| Formula | Space group | System | Theory | Result |
|---|---|---|---|---|
| wolframite-type gallium orthotantalate | - | vacant Ta site | HSE06 | E(3+/2+) - E_VBM 1.08 eV; E_CBM - E(3+/2+) 4.11 eV; E(0/-) - E_VBM 2.10 eV; E_CBM - E(0/-) 3.08 eV; E(-/5-) - E_VBM 2.63 eV; E_CBM - E(-/5-) 2.55 eV |
| monoclinic Ag4CdS7Si2 | Cc | vacant Si site, site 4a at 0.14 0.19 0.72 | r2SCAN with HSE06 band edges | E(2-/4-) - E_VBM 2.29 eV; E_CBM - E(2-/4-) 0.09 eV |